compound	space group	system	theory	remark	result	experimental value
cubic Er₃InN	Pm3̄m	-	LDA (VWN)	-	net magnetic moment μ 1.6 μ_B/atom	-
monoclinic InAlSe₃	Cc	-	DFT-HSE06	-	average distance d_avg from Al to the 4 nearest atoms 2.408 Å	-
tetragonal CaHfCu₂	P4/mmm	-	DFT-HSE06	-	density of states within about 0.2 eV of the Fermi energy 0.616 states/eV per atom; average Fermi velocity 4.294 10⁵ m/s	-
rhombohedral AuAlSe₂	R3̄m	-	DFT-r2SCAN	-	mh* (harmonic average over directions) 0.506 mₑ	-
1T-HfS2	P-3m1	at 1 GPa	optB88-vdW	-	volume per atom 21 Å^3/atom	-
orthorhombic Cs₂V₂Br₅Cl	Amm2	-	DFT-r2SCAN	not the ground state	calculated energy gap 1.7 eV	-
trigonal TeAsI	P3m1	-	r²SCAN+rVV10	-	mh* (harmonic average over directions) 0.505 mₑ	-
trigonal KNaZn₂As₂	P3̄m1	-	DFT-PBEsol	-	elastic stiffness c13 11.95 GPa; elastic stiffness c33 35.48 GPa; elastic stiffness c44 16.05 GPa; Poisson's ratio from the Hill-averaged bulk and shear moduli 0.220; isotropic aggregate VP 4.201 km/s; isotropic aggregate VS 2.519 km/s	-
Ba2SrV2O8	R-3m	-	PET-OMat-S+D3(BJ) (machine-learned potential)	-	min. optical phonon freq. at Γ (imag. as negative) -35.41 cm-1	-
orthorhombic HfSn₂	Cmcm	biaxial ε∥ = -1.5%, (001) plane	MACE-MPA-0 (machine-learned potential)	-	min. optical phonon freq. at Γ (imag. as negative) 63.80 cm-1	-
cubic Zr₄N	Pm3̄m	-	PET-OMAD-S (machine-learned potential)	-	modulus of rigidity (Hill average) 50.10 GPa; Hill-averaged Young's modulus 133.3 GPa; elastic stiffness c11 176.7 GPa; elastic stiffness c12 107.6 GPa; elastic stiffness c44 64.30 GPa; Poisson's ratio from the Hill-averaged bulk and shear moduli 0.330	-
NbTiAl	Imma	-	DFT-PBEsol	-	isotropic aggregate VP 6.551 km/s; isotropic aggregate VS 3.682 km/s; elastic Debye temperature θD 479.6 K	-
hexagonal CaMoB₄	P6/mmm	-	WC	-	density of states within about 0.2 eV of the Fermi energy 0.210 states/eV per atom	-
trigonal HgCuSe₂	P3m1	-	PET-OMAD-S (machine-learned potential)	-	volume per atom 24 Å^3/atom	-
orthorhombic Ca₂InPN₄	Pmn2₁	-	EV93	-	calculated minimum direct energy gap 1.350 eV	-
triclinic Ag₂CdZn₃AlGaS₈	P1	-	B1WC	-	calculated energy gap 2.7 eV	-
CsAgS	P63/mmc	-	DFT (LDA)	-	me* 0.09 mₑ	-
orthorhombic Ra₂Be₄AsP₃	Amm2	-	PET-MAD-S 1.6 (machine-learned potential)	-	K0 60 GPa	-
rhombohedral In₇N₂P₄As	R3m	uniaxial [112̄0] strain of -0.75%	HISS	-	volume per atom 22 Å^3/atom	-
cubic ordered Mg₀.₇₅Cd₀.₂₅Te	P4̄3m	at a pressure of 2 GPa	DFT-PBEsol	-	min. optical phonon freq. at Γ (imag. as negative) 34.05 cm-1; directionally averaged lattice thermal conductivity κL at 300 K 3.355 W/m·K; Tr(κL)/3 at 300 K with zero isotopic mass variance 3.400 W/m·K	-
hexagonal Ti₂Te	P6₃/mmc	-	DFT-HSE06	-	min. optical phonon freq. at Γ (imag. as negative) 80.07 cm-1	-
LiTaOsGe	F-43m	-	DFT-PBEsol	-	K0 204 GPa	-
hexagonal Zn₃SeTe₂	P6₃mc	-	evGW0@r²SCAN	-	calculated energy gap 1.9 eV	-
Ir2BiSbP2	P21	-	DFT-HSE06	-	calculated energy gap 1.0 eV	-
CaCu2As2	I4/mmm	-	MS-B86bl	-	calculated energy gap 0.0 eV	-
cubic HfAg₂Zn	Fm3̄m	-	DFT (LDA)	-	density of states within about 0.2 eV of the Fermi energy 0.373 states/eV per atom; average Fermi velocity 6.206 10⁵ m/s	-
tetragonal MgWO₄	I4₁/a	-	DFT (LDA)	-	static dielectric constant κ 23	MgWO4 (P2/c): static permittivity = 18 (298 K, eps11 component, 5-500 kHz)
rhombohedral ScAl₃	R3̄m	-	DFT (LDA)	-	volume per atom 16 Å^3/atom	-
Au2PdIn	I-4m2	-	DFT-PBEsol	-	ρ(300 K) 9 uOhm cm	-
rhombohedral Ba₂LaTaO₆	R3̄	-	DFT-PBEsol	-	volume per atom 16 Å^3/atom	-
CuInSiTe4	I-4	-	DFT-HSE06	-	formation enthalpy -0.3 eV per atom	-
hexagonal Mn₂Ge	P6₃/mmc	(0001)-plane biaxial strain: +1%, cell clamped out of plane	rev-vdW-DF2	-	net magnetic moment μ 1.4 μ_B/atom	-